ordered Ga₁.₅Al₀.₅O₃ in R3, neutral Ga vacancy defect (site 1 of 3), 40-atom simulation cell | r²SCAN | total spin moment per cell: 3 μ_B | maximum local spin moment: 0.492 μ_B
BiSb₃Se₃Te₃ in Cm, neutral Sb antisite on the Se site (next to 3 Bi and 3 Sb), 30-atom simulation cell | PBEsol+D3(BJ) (remark: doubtful) | total spin moment per cell: 0.324 μ_B | maximum local spin moment: 0.041 μ_B
TiO₂ (titanium dioxide) in P3₁21, O-site P, 1 out of 18 | r²SCAN | total spin moment per cell: 1 μ_B | maximum local spin moment: 0.409 μ_B
Sc₂InAlN₄ in R3̄m, neutral Al vacancy defect, 32-atom simulation cell | GGA-PBEsol (remark: doubtful: the moment doesn't fit the electron count, so bands are partly filled on this k-mesh) | total spin moment per cell: 1.335 μ_B | maximum local spin moment: 0.116 μ_B
theta-alumina, neutral Al vacancy defect (6-fold site), 30-atom simulation cell | GGA-PBE | total spin moment per cell: 3 μ_B | maximum local spin moment: 0.312 μ_B
ferroelectric lithium tantalate, neutral Ta vacancy defect, 40-atom simulation cell | GGA-PBEsol | total spin moment per cell: 4.999 μ_B | maximum local spin moment: 0.822 μ_B
BaSrF₂I₂ in R3̄m, Ba-site Cs, 1 out of 4 | GGA-PBEsol (remark: doubtful: the moment doesn't fit the electron count, so bands are partly filled on this k-mesh) | total spin moment per cell: 0.556 μ_B | maximum local spin moment: 0.057 μ_B
Cs2FeCdC6N6 in Fm-3m, neutral N vacancy, 32-atom cell | GGA-PBE | total spin moment per cell: 1 μ_B | maximum local spin moment: 0.375 μ_B
CuInO₂ (copper indium oxide) in P6₃/mmc, O-site N, 25% N substitution | LDA (remark: doubtful: the moment doesn't fit the electron count, so bands are partly filled on this k-mesh) | total spin moment per cell: 0.638 μ_B | maximum local spin moment: 0.251 μ_B
ordered Cd₀.₅Zn₀.₅S in R3m, neutral Cd vacancy defect, 28-atom simulation cell | GGA-PBE (remark: doubtful: the moment doesn't fit the electron count, so bands are partly filled on this k-mesh) | total spin moment per cell: 1.746 μ_B | maximum local spin moment: 0.171 μ_B
ordered Sn₀.₇₅Ge₀.₂₅Se₂ in P3̄m1, Sn-site vanadium (site 1 of 2), 1 out of 9 | PBE+D3(BJ) (remark: doubtful: the moment doesn't fit the electron count, so bands are partly filled on this k-mesh) | total spin moment per cell: 1.297 μ_B | maximum local spin moment: 1.028 μ_B
InB₅N₆ in Cm, N-site C (site 4 of 4), 16.7% C substitution | PBE+D2 | total spin moment per cell: 1 μ_B | maximum local spin moment: 0.275 μ_B